DFT results

Compound; Case; Method; Remark; Result
bare Cu(111); "reaction Ru(EtCp)2 → C14H17Ru* + H* (by C-H scission; Ru(EtCp)2 = bis(ethylcyclopentadienyl)ruthenium) at a full inhibitor layer of 1-hexyne (bound by BuCCH → C6H9* + ½ H2; 6.1 per nm²), 1.48 nm² cell, gas at 10 Pa"; transition-state theory on rev-vdW-DF2//r2SCAN+rVV10; "not checked against measurements; a surface atom is drawn up, over an unknown barrier; from a constrained structure, not a true saddle; with estimated vibrations"; "Arrhenius activation energy for reaction from the adsorbed state (250 °C) 4.28 eV; log10 k_fwd (k_fwd in s⁻¹, adsorbed reactant) at 250 °C -27.3; log10 of the reaction probability per impingement at T = 250 °C -43.2"
amorphous SiO₂ with 4.1 OH per 100 Å² of surface; "reaction Ru(tmm)(CO)3 → Ru(tmm)(CO)2* + CO (Ru(tmm)(CO)3 = tricarbonyl(trimethylenemethane)ruthenium) at a full inhibitor layer of 1,3-dimethylimidazol-2-ylidene (bound by IMe + H* → C5H9N2*; 0.7 per nm²), 1.45 nm² slab cell, gas phase at 10 Pa"; transition-state theory on optB88-vdW//r2SCAN+rVV10; "not checked against measurements; from a constrained structure, not a true saddle; one patch of a glass that a learned potential made; the slab has a lower form; with estimated vibrations"; "Arrhenius activation energy for reaction from the adsorbed state (250 °C) 1.59 eV; log10 k_fwd (k_fwd in s⁻¹, adsorbed reactant) at 250 °C -3.4; log10 of the back-reaction rate constant in s⁻¹ at 250 °C 6.4; log10 of the reaction probability per impingement at T = 250 °C -13.4"
hydroxylated monoclinic ZrO₂ (1̄11) surface with a bridging OH density of 4.5 nm⁻²; "reaction O-H* + MoCl5 → O-MoCl4* + HCl at a full inhibitor layer of aniline (bound by aniline + OH* → C6H6N* + H2O; 2.3 per nm²), less one molecule per cell,, 1.33 nm² slab cell, gas phase at 10 Pa"; transition-state theory on optB88-vdW//r2SCAN+rVV10; "not checked against measurements; its electronic state is in doubt; with estimated vibrations"; "Arrhenius activation energy for reaction from the adsorbed state (400 °C) 0.68 eV; log10 k_fwd (k_fwd in s⁻¹, adsorbed reactant) at 400 °C 8.5; log10 of the back-reaction rate constant in s⁻¹ at 400 °C 5.3; log10 of the reaction probability per impingement at T = 400 °C 0.0"
clean Ru(0001) surface; "reaction HfCp(NMe2)3 → C11H22HfN3* + H* (by C-H scission; HfCp(NMe2)3 = (cyclopentadienyl)tris(dimethylamido)hafnium) at a full inhibitor layer of ethanethiol (bound by EtSH → C2H5S* + ½ H2; 6.3 per nm²), 1.57 nm² slab cell, gas phase at 10 Pa"; transition-state theory on rev-vdW-DF2//r2SCAN+rVV10; "not checked against measurements; an unconfirmed saddle; with estimated vibrations"; "Arrhenius activation energy for reaction from the adsorbed state (250 °C) 2.67 eV; log10 k_fwd (k_fwd in s⁻¹, adsorbed reactant) at 250 °C -17.4; log10 of the reaction probability per impingement at T = 250 °C -32.4"
clean W(110) surface; "reaction Hf(NMe2)4 → C8H23HfN4* + H* (by C-H scission; Hf(NMe2)4 = tetrakis(dimethylamido)hafnium) at a full inhibitor layer of 1-hexyne (bound by BuCCH → C6H9* + ½ H2; 5.4 per nm²), 1.48 nm² slab cell, gas phase at 10 Pa"; transition-state theory on optB88-vdW//r2SCAN+rVV10; "not checked against measurements; from a constrained structure, not a true saddle; with estimated vibrations"; "Arrhenius activation energy for reaction from the adsorbed state (250 °C) 4.91 eV; log10 k_fwd (k_fwd in s⁻¹, adsorbed reactant) at 250 °C -38.8; log10 of the reaction probability per impingement at T = 250 °C -50.8"
amorphous Si₃N₄ surface with 4.3 NH₂ nm⁻² and 4.3 NH nm⁻²; reaction NH2* + pyrrole → NC4H4* + NH3, 1.16 nm² slab cell, gas phase at 10 Pa; transition-state theory on HSE06-D3(BJ)//r2SCAN+rVV10; "r2SCAN+rVV10 missed its lab check on sticking probabilities; its edge-sharing tetrahedra may be unusually reactive; one patch of a glass that a learned potential made; the slab has a lower form; with estimated vibrations"; "Arrhenius activation energy for reaction from the adsorbed state (250 °C) 1.67 eV; log10 k_fwd (k_fwd in s⁻¹, adsorbed reactant) at 250 °C -4.5; log10 of the back-reaction rate constant in s⁻¹ at 250 °C -0.9; log10 of the reaction probability per impingement at T = 250 °C -13.5"
amorphous Al₂O₃ with 7.2 OH per 100 Å² of surface; reaction O-H* + SiMe3(NEt2) → O-SiMe3* + HNEt2 (SiMe3(NEt2) = (diethylamino)trimethylsilane), 1.11 nm² slab cell, gas phase at 10 Pa; transition-state theory on HSE06-D3(BJ)//r2SCAN+rVV10; "r2SCAN+rVV10 missed its lab check on sticking probabilities; one patch of a glass that a learned potential made; the slab has a lower form"; "Arrhenius activation energy for reaction from the adsorbed state (250 °C) 1.05 eV; log10 k_fwd (k_fwd in s⁻¹, adsorbed reactant) at 250 °C 0.9; log10 of the back-reaction rate constant in s⁻¹ at 250 °C -3.4; log10 of the reaction probability per impingement at T = 250 °C -7.5"
bare TiN(100); "reaction Ru(tmm)(CO)3 → Ru(tmm)(CO)2* + CO* (Ru(tmm)(CO)3 = tricarbonyl(trimethylenemethane)ruthenium) at a full inhibitor layer of hexafluoroacetylacetone (enol) (bound by Hhfac → C5HO2F6* + ½ H2; 2.8 per nm²), 1.78 nm² cell, gas at 10 Pa"; transition-state theory on r2SCAN+rVV10; "not checked against measurements; from a constrained structure, not a true saddle; its electronic state is in doubt; with estimated vibrations"; "Arrhenius activation energy for reaction from the adsorbed state (250 °C) 3.60 eV; log10 of the attempt frequency for reaction from the adsorbed state in s⁻¹ at 250 °C 11.3; log10 k_fwd (k_fwd in s⁻¹, adsorbed reactant) at 250 °C -23.4; log10 of the reaction probability per impingement at T = 250 °C -37.6"